Simulation summary

Bi$_7$SbTe$_{12}$ [Pm] by rev-vdW-DF2 => formation energy -0.16 eV per atom
CrAu$_2$ [I4/mmm], +1.2% uniaxial strain along [001] by PBEsol (remark: doubtful) => E$_{MAE}$ (easy axis > 0) 0.092 meV/atom, K$_u$ 0.910 MJ/m³
NbB$_2$ [P6$_3$/mmc], on the lattice of WB2 by PBEsol+DMFT => max. long-lived d moment (PM state) 0.000 Bohr magnetons, max. instantaneous d moment 1.676 Bohr magnetons, quasiparticle mass enhancement 1.051
Pt$_5$Pd$_2$Zn [I4/mmm], +2.4% biaxial strain in the (100) plane by PET-OMAD-S (machine-learned potential) => cell volume per atom 14.8 Å^3/atom